Calculated properties

[r2SCAN ΔSCF on r2SCAN+rVV10 geometries] amorphous Al₂O₃ surface with OH at an areal density of 7.2 nm⁻², surface Al atom (bonded to 5 O, and to O of the adsorbate; 2.0 Å below the adsorbate-free surface's top heavy atom) beside intact adsorbed SiMe3(OH), adsorbed at a surface density of 0.90 × 10¹⁴ per cm² (remark: its lab check passed, but had no case like this; one small patch, and a learned potential made the glass; the surface is metastable, as it has a lower form): Al 2p3/2 core-level shift with respect to the substrate line = 0.79 eV, Al 2p3/2 CLS in the initial-state approximation, relative to the substrate peak = 0.66 eV, final-state (screening) contribution to the Al 2p3/2 binding energy shift from the substrate line = 0.13 eV